| formula | space group | system | method | remark | result | experiment |
|---|---|---|---|---|---|---|
| TiPt8 | I4/mmm | (301) surface, ending in TiPt8 over TiPt8 | DFT-r2SCAN | - | specific surface energy 1.86 J m-2 | - |
| trigonal In2SeS2 | P-3m1 | - | r2SCAN+rVV10 | - | theoretical E_g (1L) 1.05 eV; theoretical minimum direct band gap of the monolayer 1.29 eV | - |
| delafossite silver aluminium oxide | R-3m | (11-20) surface plane, terminated by AgAlO2 over AgAlO2 | DFT-r2SCAN | - | specific surface energy 1.39 J m-2 | - |
| monoclinic CaSb2 (calcium diantimonide) | P21/m | (001) surface plane, terminated by Sb over Ca | r2SCAN+rVV10 | - | out-of-plane displacement of outer antimony atoms (positive away from the slab centre) -0.29 Å | - |
| orthorhombic Sr2GeO4 (strontium orthogermanate) | Fddd | point defect V(Ge), growth conditions most conducive to defect formation | r2SCAN with HSE06 band edges | further charges may be stable | E_form at the VBM (q = -3) 14.91 eV; E_form at the VBM (q = -4) 19.40 eV | - |
| trigonal Cu2Mg2Sr3As4 | P-3m1 | (0001) surface plane, terminated by Mg over As, from the bulk band edges | DFT-HSE06 | - | valence band maximum below the vacuum level 3.03 eV | - |
| monoclinic Bi2BaF8 | C2/m | (001) surface plane, terminated by BaF2 over F, from the bulk band edges | DFT-r2SCAN | - | valence band maximum below the vacuum level 6.38 eV | - |
| GeAsTe3 | P21/m | (001) surface, ending in 2 Te over 2 Ge and, on the other side, ending in As over Te | r2SCAN+rVV10 | - | average surface energy 0.33 J m-2; mean direction-averaged surface stress (tensile positive) 0.3 N/m | - |
| monoclinic BaAsSe3 | P21/c | point defect P(Se), reduced coordinates (0.36, 0.5, 0.27), position 4e | r2SCAN+rVV10 with HSE06 band edges | - | photoluminescence linewidth at 300 K for recombination of a conduction-band electron with the defect in charge state 0 0.34 eV | - |
| tetragonal ZnMgTe2 | I-42d | point defect F(Te) | r2SCAN+rVV10 with HSE06 band edges | - | (+/−) transition level above the valence band 1.66 eV; (+/−) transition level below the conduction band 1.13 eV | - |
| tetragonal RhBaGe3 | I4mm | (001) surface plane, terminated by Rh over 2 Ge | DFT-r2SCAN | - | work function Φ 4.75 eV | - |
| triclinic LuNaP2S6 | P-1 | (-112) surface plane, terminated by S (out of 3 S) over S, 2 S (out of 3 S) and S, from the bulk band edges | DFT-r2SCAN | - | valence band maximum below the vacuum level 6.42 eV | - |
| tetragonal Ga2TeSe2 | I41md | - | r2SCAN+rVV10 | - | shortest Ga–Se distance 2.41 Å; shortest Ga–Te distance 2.57 Å | - |
| H-LaBO3 | P21/m | Cl on O's site, site 2e at 0.83 0.25 0.88 | r2SCAN with HSE06 band edges | - | (+/0) donor level above the valence band 4.39 eV; (+/0) donor level below the conduction band 1.86 eV; (0/−) acceptor level above the valence band 4.56 eV; (0/−) acceptor level below the conduction band 1.69 eV | - |
| SrAl2O4 | P63 | Cr on Al's site | DFT-HSE06 | - | (2+/+) double donor level above the valence band 0.98 eV; (2+/+) double donor level below the conduction band 4.85 eV; (+/0) donor level above the valence band 3.20 eV; (+/0) donor level below the conduction band 2.63 eV; (0/−) acceptor level above the valence band 4.70 eV; (0/−) acceptor level below the conduction band 1.13 eV | - |
| monoclinic CrMnSe4 | C2/m | - | r2SCAN+rVV10 | - | exfoliation energy normalised by in-plane area 24.5 meV/Å^2; per-atom exfoliation energy 89 meV per atom; exfoliation energy E_exf referenced to a more stable stacking sequence 25.1 meV/Å^2; Fermi-level DOS of the isolated layer 0.30 per eV per atom; monolayer WF 5.86 eV | - |
| orthorhombic Lu2Mo3O12 (lutetium molybdate) | Pbcn | point defect V(Lu), growth conditions most conducive to defect formation | r2SCAN with HSE06 band edges | - | E_form at the VBM (q = +3) 3.35 eV; E_form at the VBM (q = +2) 2.56 eV; E_form at the VBM (q = +1) 4.43 eV; E_form at the VBM (q = 0) 6.21 eV; E_form at the VBM (q = -2) 11.22 eV; E_form at the VBM (q = -3) 13.99 eV | - |
| MgAgAs-type SnAuSc | - | point defect Sn(i) | r2SCAN with HSE06 band edges | further charges may be stable | no. of unpaired e⁻ (charge +2) 0.00; no. of unpaired e⁻ (charge +1) 1 | - |
| hexagonal MoS2 (moly disulfide) | P63/mmc | point defect H(i) | r2SCAN+rVV10 with HSE06 band edges | The perfect crystal gains by a distortion that a defect or a carrier set off in another calculation, so it is probably unstable at 0 K, and these numbers are for the undistorted form | no. of unpaired e⁻ (charge +1) 0.00; no. of unpaired e⁻ (charge 0) 1; no. of unpaired e⁻ (charge -1) 0.00 | - |
| rhombohedral AlCuCaBa | R3m | - | r2SCAN+rVV10 | - | net spin moment 0.15 μB/atom | - |
| orthorhombic FeScSi | Pnma | interchange of one Fe atom and one Si atom, charge: 0 | DFT-r2SCAN | - | total energy change on exchanging the positions of two nearby atoms 2.07 eV | - |
| cubic Co20Mn3B6 | Fm-3m | (111) surface plane, terminated by Co over MnCo6 and, on the other side, terminated by Mn over 3 B | DFT-r2SCAN | - | average surface energy 2.37 J m-2; mean direction-averaged surface stress (tensile positive) 2.2 N/m | - |
| hexagonal SiC (carborundum) | P63mc | point defect B(Si), Wyckoff position 2b at (1/3, 2/3, 0.06) | DFT-HSE06 | - | (0/−) acceptor level above the valence band 0.27 eV; (0/−) acceptor level below the conduction band 2.60 eV | SiC (4H, P63mc): defect level above the valence band 285 meV, or 0.285 eV (for B, shallow acceptor); SiC (6H, P63mc): defect level above the valence band 390 meV (for B, 300 K, acceptor) |
| orthorhombic Fe2TlS2 | Cmcm | (011) surface plane, terminated by S over S and Tl2Fe4, from the bulk band edges | DFT-HSE06 | - | valence band maximum below the vacuum level 4.41 eV | - |